Calculated properties

compound & space group & functional & computed min. direct gap (incl. SOC) [eV] \\
\hline
Rb₂Na₂TeS & P4mm & r²SCAN+rVV10 & 2.30 \\
Ra₂CaTe₃ & P-3m1 & r²SCAN+rVV10 & 2.16 \\
Li₂TlNbS₄ & I-42m & r2SCAN & 1.93 \\
Pb₃TeO₆ & R-3 & r2SCAN & 2.51 \\
Cs₄TlBr₆ & R-3 & r²SCAN+rVV10 & 0.95 \\
GaSnTaO₆ & P-31c & r2SCAN & 3.65 \\
LaAuO3 & P21/m & r2SCAN & 2.19 \\
RbBaSbSe₄ & P2₁/m & r²SCAN+rVV10 & 1.43 \\
CsLiI2 & Cmc21 & r²SCAN+rVV10 & 4.32 \\
Na₂PbHfCl₈ & P2/m & r²SCAN+rVV10 & 2.69 \\
InNpO4(OH)2 & P-1 & r2SCAN & 1.18 \\
Ga5P3Te2S & Pmm2 & r2SCAN & 1.25 \\
Li₅SbO₄ & P2₁/m & r2SCAN & 3.65 \\
LiAg₂PaS₄ & P2/m & r2SCAN & 0.54 \\
LiPbP & R-3m & r²SCAN+rVV10 & 0.17 \\
Cs₃TlIn₂Br₆ & C2/m & r²SCAN+rVV10 & 2.67 \\
Ti₃Pd₄Sb₄ & I-42m & r2SCAN & 0.92 \\
CsTlCl₃ (cesium thallium trichloride) & I4/m & r²SCAN+rVV10 & 1.85 \\
RbNaMg₂Sb₂ & P4mm & r²SCAN+rVV10 & 1.25 \\
RbTl(BH4)2 & R-3m & r2SCAN & 4.57 \\
NaNpTe2O8 & P-1 & r2SCAN & 0.77 \\
CuAlW2O8 & P2/c & r2SCAN & 1.03 \\
Hf3Pt4Bi4 & I-42m & r2SCAN & 0.35 \\
Rb2TeSe2 & Cmc21 & r²SCAN+rVV10 & 1.05 \\